DFT results

decomposition of adsorbed SiHN(C(CH₃)(NCH₃))(CH₃) to adsorbed SiN(C(CH₃)(NCH₃))(CH₃) and an adsorbed hydrogen atom on Si-terminated MnP-type RhSi(011) (lattice parameters b < a < c) / harmonic transition-state theory on r2SCAN+rVV10//rev-vdW-DF2 (remark: the same calculation in rev-vdW-DF2 missed its lab check on barriers) / lg(k_fwd/s⁻¹) at 200 °C 9.5 / lg(k_fwd/s⁻¹) at 300 °C 10.2 / lg(k_fwd/s⁻¹) at 400 °C 10.6 / lg(k_rev/s⁻¹) at 300 °C, site-normalised, unit coverages 10.0
adsorbate-free Ru (0001) facet, Ru atom (in C8H10ORu; bonded to 7 C, and to 3 Ru of the surface) of reacted RuCpEt(CO)2 (split into C8H10ORu (on Ru) and CO (on Ru)), coverage = 0.99/nm2 / r2SCAN ΔSCF on r2SCAN+rVV10 geometries (remark: not checked against measurements; other products may be lower; less sure for a transition metal in a compound) / core-level Ru 3d5/2 binding-energy shift (relative to Ru bonded to 8 C in gaseous RuCpEt(CO)2, after adding the adsorbate-free surface's work function) -1.89 eV / initial-state part of the Ru 3d5/2 shift (relative to Ru bonded to 8 C in gaseous RuCpEt(CO)2, after adding the adsorbate-free surface's work function) 1.02 eV / final-state (screening) part of the Ru 3d5/2 shift (relative to Ru bonded to 8 C in gaseous RuCpEt(CO)2, after adding the adsorbate-free surface's work function) -2.91 eV
non-crystalline In–Ga–Zn oxide with [In]:[Ga]:[Zn] = 3:1:1, Zn atom (bonded to 4 O at 1.92 to 2.03 Å), defect-free quenched configuration #3 / r2SCAN with semicore states (remark: such values missed their lab check; a learned potential made the glass; the sign means little, as η is near 1) / ⁶⁷Zn NMR quadrupolar coupling parameter C_Q 11.3 MHz
4H-carborundum, complex of a C-on-Si antisite and interstitial H, 4H polytype, charge +1, on the Si site with 4 C at 1.88 to 1.89 Å, atom: Si with 4 C at 1.87 to 1.98 Å, 3.1 Å from the defect / r2SCAN ΔSCF (remark: such values missed their lab check; the frozen core may make Si's shifts 10 to 20% too large) / Si 2p core-level shift relative to the same site in the perfect crystal 0.55 eV / Si 2p XPS chemical shift vs. the mean of all silicon sites in the defect-free crystal 0.53 eV / initial-state Si 2p binding-energy shift with respect to the corresponding site in the pristine crystal 0.59 eV / core-hole screening component of the silicon 2p XPS chemical shift vs. the same crystallographic site in the defect-free crystal -0.04 eV
InGaZnO₄ (amorphous, low density, 5.53 g/cm³), Ga atom (bonded to 4 O at 1.81 to 1.95 Å), defect-free quenched configuration #2 / LAK on r2SCAN geometries (remark: such values missed their lab check; a learned potential made the glass) / quadrupole interaction constant C_Q of the ⁷¹Ga nucleus 18.4 MHz
process NbFCl₃(g) + e⁻ → NbCl₃(g) + F⁺(g) + 2e⁻ / ωB97M-V//ωB97X-D3(BJ) (remark: not checked against measurements) / thermodynamic threshold energy at 0 K 22.98 eV
single ruthenium adatom on W(110) whose surface layer is a quarter Sn / PBEsol (remark: the same calculation in r2SCAN+rVV10 missed its lab check on metal adatoms; the added element's arrangement is assumed) / E_ads (vs. isolated atom, negative = bound) -6.671 eV
amorphous Ga₂O₃, Ga atom (bonded to 4 O; 3.06 Å from the defect) at an O vacancy holding one H (charge +1; as H on metal; the missing O was bonded to 3 Ga; nearest metals Ga at 1.7 Å, Ga at 1.9 Å, Ga at 2.5 Å, Ga at 3.1 Å and Ga at 3.5 Å) / r²SCAN (remark: such values missed their lab check; a learned potential made the glass) / quadrupole interaction constant C_Q of the ⁷¹Ga nucleus 27.4 MHz / electric field gradient asymmetry parameter 0.53
interfacial O at coincident Rh(111)/TiN(001), A = 1.00 nm² per solute, coincidence lattice of 16:11 surface meshes, azimuthal rotation 4.3°, TiN strained by 2.4% and -0.8% / r²SCAN (remark: not checked against measurements; an idealized interface, with no sites tried inside the TiN) / solute binding energy at the most stable site relative to an interstitial site in bulk Rh, negative if bound -2.04 eV
N interstitial at the Σ5 (310)[001] symmetric tilt grain boundary in CsCl-type IrAl, ground-state interstitial site, Γ = 1/0.85 atoms/nm² / r²SCAN (remark: not checked against measurements) / segregation energy relative to an interstitial site in bulk IrAl (negative = favourable) -2.97 eV
gas-phase dissociative electron attachment e⁻ + TiCpF → TiCp + F⁻ / B2GP-PLYP-D3(BJ)//ωB97X-D3(BJ) (remark: not checked against measurements; a ground state's spin is unsure) / thermodynamic threshold energy at 0 K 3.38 eV
sinoite (disilicon dinitride oxide), complex of a F-for-O substitution and a Si monovacancy, charge -2, spin 1/2, about C1 symmetry, nucleus: N with 2 Si at 1.68 Å, with the most spin / r2SCAN on HSE06 geometries (remark: in a test radical the isotropic part was over 25% off the all-electron value) / ¹⁴N Fermi contact hyperfine constant 70.2 MHz / nitrogen-14 anisotropic hyperfine parameter (A∥ − a)/2 35.1 MHz